| compound | space group | theory | Debye characteristic temperature from elastic data [K] |
|---|---|---|---|
| Pt5PdCo2Ni4 | Imm2 | PET-OMat-S (machine-learned potential) | 343.3 |
| TiTaSe4 | C2/m | PET-OMAD-S (machine-learned potential) | 242.8 |